## triclinic C26H40FeN2O2 (P-1, No. 2)
r²SCAN+rVV10 shifted to the HSE06 gap results
index of refraction at 21° to the b-axis for a wavelength of 589 nm: 1.63
refractive index at 589 nm nearly normal to the bc plane: 1.69
refractive index n for 589 nm light polarised at 9° to the c axis: 1.74

## monoclinic Y3BiSe6 (P21/m, No. 11)
r²SCAN shifted to the HSE06 gap + spin-orbit coupling results
b-axis refractive index at 589 nm: 3.57
refractive index n at 46° from [100] (λ = 589 nm): 3.56
refractive index n for 589 nm light polarised at 26° to the c axis: 3.83

## orthorhombic LiBa5GaN3F5 (Pnma, No. 62)
r²SCAN shifted to the HSE06 gap results
refractive index n_a at 589 nm: 2.34
b-axis refractive index at 589 nm: 2.06
n_c(589 nm): 2.33

## tetragonal CuMgO2 (I41/amd, No. 141)
r²SCAN shifted to the HSE06 gap results
index of refraction at 589 nm for light polarized perpendicular to the c-axis: 2.75
n_c(589 nm): 1.87

## LiBaCeTe3 (Cmcm)
r²SCAN+rVV10 shifted to the HSE06 gap results
refractive index n_a at 589 nm: 2.66
b-axis refractive index at 589 nm: 2.57
n_c(589 nm): 2.61

## orthorhombic RbBeP (Pnma, No. 62)
r²SCAN+rVV10 shifted to the HSE06 gap results
refractive index n_a at 589 nm: 2.30
b-axis refractive index at 589 nm: 2.78
n_c(589 nm): 2.48

## monoclinic CoFe2Br8 (C2/m, No. 12)
r²SCAN+U+rVV10 shifted to the HSE06 gap results
b-axis refractive index at 589 nm: 2.04
refractive index n for 589 nm light polarised at 15° to the c axis: 2.24
refractive index n at 17° from [100] (λ = 589 nm): 2.31

## Li2Pb3NpSe6 (C2/m)
r²SCAN+rVV10 shifted to the HSE06 gap results
refractive index n at 9° from [100] (λ = 589 nm): 3.28
index of refraction at 21° to the b-axis for a wavelength of 589 nm: 3.41
refractive index n for 589 nm light polarised at 29° to the c axis: 3.53